First-principles data

Formula & Symmetry & Case & Method & Remark & Result & observed \\
\hline
monoclinic MoRb2O4 & - & +0.75% uniaxial strain along [100] & PBE & - & m$_{h}$* (harmonic average over directions) 4.220 mₑ; uniaxial stress σ (positive in tension) 0.218 GPa & - \\
Ti$_{2}$SrCaO$_{6}$ & Amm2, no. 38 & -2% biaxial strain in the (001) plane & r²SCAN+D3(BJ)-ATM & - & m$_{h}$* (harmonic average over directions) 1.249 mₑ; elastic strain energy 11.59 meV atom⁻¹; direction-averaged in-plane stress σ$_{ip}$ (positive for tension) -8.147 GPa & - \\
Cd3SiO5 & P4/nmm & - & PBEsol & doubtful & m$_{h}$* (harmonic average over directions) 1.109 mₑ & - \\
AlGa$_{2}$N$_{3}$ & P3m1, no. 156 & +1% biaxial strain in the (0001) plane & r²SCAN & - & m$_{h}$* (harmonic average over directions) 0.469 mₑ & - \\
Mg2HfGeO6 & R3 & +2.25% biaxial strain in the (0001) plane, other dimensions held & PBE & doubtful & m$_{h}$* (harmonic average over directions) 1.151 mₑ; elastic strain energy 13.58 meV atom⁻¹ & - \\
Li$_{3}$SiC$_{2}$ & Imm2, no. 44 & - & PBE & doubtful & m$_{h}$* (harmonic average over directions) 1.046 mₑ & - \\
TiO$_{2}$ & P3$_{2}$21, no. 154 & +1.6% uniaxial strain along [1-100], other dimensions held & r²SCAN & doubtful & m$_{h}$* (harmonic average over directions) 1.747 mₑ & unstrained TiO2 (anatase, I41/amd): hole mass 0.8 m_e (298 K) \\
α-MoHg$_{2}$O$_{4}$ & C2/c, no. 15 & - & GLLB-SC & - & m$_{h}$* (harmonic average over directions) 0.658 mₑ & - \\
AlGaN$_{2}$ & Cm, no. 8 & +1% uniaxial strain along [010], other dimensions held & LDA & - & m$_{h}$* (harmonic average over directions) 0.590 mₑ & - \\
As$_{3}$N$_{5}$ & Imm2, no. 44 & - & LDA & - & m$_{h}$* (harmonic average over directions) 1.389 mₑ & - \\
β-MgCl2 & P-3m1 & +0.5% biaxial strain in the (0001) plane & rVV10 & - & m$_{h}$* (harmonic average over directions) 1.136 mₑ; elastic strain energy 0.297 meV atom⁻¹; direction-averaged in-plane stress σ$_{ip}$ (positive for tension) 0.422 GPa & - \\
Ga$_{2}$TeSe & P-6m2, no. 187 & - & SCAN & - & m$_{h}$* (harmonic average over directions) 0.119 mₑ & - \\
antifluorite Mg$_{2}$C & - & - & PBEsol & doubtful & m$_{h}$* (harmonic average over directions) 0.339 mₑ & - \\
NbPb$_{2}$ScO$_{6}$ & Pmm2, no. 25 & -0.8% uniaxial strain along [010] & r²SCAN & doubtful & m$_{h}$* (harmonic average over directions) 0.589 mₑ & - \\
Ga$_{8}$TeSe$_{7}$ & P3m1, no. 156 & - & optB88-vdW & - & m$_{h}$* (harmonic average over directions) 0.277 mₑ & - \\
beta-Ge$_{3}$N$_{4}$ & P6$_{3}$/m, no. 176 & +2.4% biaxial strain in the (0001) plane & PBEsol & doubtful & m$_{h}$* (harmonic average over directions) 2.691 mₑ; elastic strain energy 17.08 meV atom⁻¹ & - \\